DFT results

Task: estimate the r2SCAN result for Ru in P63/mmc (in tension along [0001], other stresses relaxed) (remark: past the first instability in r2SCAN).
Answer: effective elastic modulus of the slowest sound wave at tensile strain ε = 7.5% 121.8 GPa, effective elastic modulus of the slowest sound wave at tensile strain ε = 10% 98.3 GPa and effective elastic modulus of the slowest sound wave at tensile strain ε = 15% 36.6 GPa

Q: What does r2SCAN on r2SCAN+rVV10 geometries give for intact adsorbed Zr(NMe2)4 on amorphous Si3N4 surface with 4.3 NH2 and 4.3 NH groups per nm² (coverage 0.86 per nm²) (remark: one small patch, and a learned potential made the glass; the surface is metastable, as it has a lower form; partly dissociated, with a bond stretched by over 18%; a bond of the surface opens)?
A: The vacuum level with the adsorbate relative to that of the adsorbate-free surface is -0.10 eV.